Calculated properties

At the LDA level, orthorhombic BaRhCoSnSi (No. 44) shows a ΔE<sub>f</sub> of -0.54 eV atom⁻¹.
According to PBEsol, Ba2ScBiO6 (Fm-3m) has a ΔE<sub>f</sub> of -2.56 eV atom⁻¹.
According to PBEsol, Hf5Au3 (P4/mmm) has a ΔE<sub>f</sub> of -0.45 eV atom⁻¹.
According to PBEsol, monoclinic InScGe<sub>2</sub>O<sub>7</sub> (No. 5) has a ΔE<sub>f</sub> of -2.18 eV atom⁻¹.
At the PET-OMat-S (machine-learned potential) level, orthorhombic La<sub>4</sub>Au<sub>3</sub>Pb (No. 25) shows a ΔE<sub>f</sub> of -0.75 eV atom⁻¹.
At the rMS-RPBEl level, tetragonal Ru<sub>2</sub>NiGeSi<sub>2</sub> (No. 123) shows a ΔE<sub>f</sub> of -0.44 eV atom⁻¹.
According to HSE06, BaPt2Sb2 (I4/mmm) (remark: doubtful: it includes the strain energy of another functional's geometry) has a ΔE<sub>f</sub> of -0.87 eV atom⁻¹.
At the PBEsol level, tetragonal NbO (No. 129) shows a ΔE<sub>f</sub> of -1.85 eV atom⁻¹. When NbO (Pm-3m) is measured, the formation enthalpy is -405.8 kJ/mol (298 K).
At the PBEsol level, Ba3SiBr2 (Immm) shows a ΔE<sub>f</sub> of -1.39 eV atom⁻¹.
At the HSE06 level, monoclinic In<sub>2</sub>BPAs<sub>2</sub> (No. 6) (remark: doubtful: it includes the strain energy of another functional's geometry) shows a ΔE<sub>f</sub> of 0.00 eV atom⁻¹.
At the r2SCAN level, tetragonal Ta<sub>4</sub>Mo<sub>3</sub> (No. 139) shows a ΔE<sub>f</sub> of -0.17 eV atom⁻¹.
According to r2SCAN, monoclinic YTaN<sub>2</sub>O (No. 14) (remark: doubtful: it includes the strain energy of another functional's geometry) has a ΔE<sub>f</sub> of -2.25 eV atom⁻¹.